Simulation summary

[r2SCAN+rVV10//rev-vdW-DF2] elementary step CH2OH* + * → CH2* + OH* on Si-terminated Mo3Si(110) (remark: not checked against measurements): reaction energy relative to isolated adsorbed species, without coadsorbate interactions = -0.77 eV
[HSE06 (relaxed in HSE06) + transition-state theory with r2SCAN prefactors] an O vacancy in amorphous In-Ga-Zn oxide (In:Ga:Zn = 1:1:4), 156-atom sample no. 5 (remark: a learned potential made the glass; not checked against measurements; corrected for the glass's own relaxation): lg(D / cm² s⁻¹) at 100 °C for q = +2 = -19.9, lg(D / cm² s⁻¹) at 200 °C for q = +2 = -15.9, lg(D / cm² s⁻¹) at 300 °C for q = +2 = -13.3, lg(D / cm² s⁻¹) at 400 °C for q = +2 = -11.5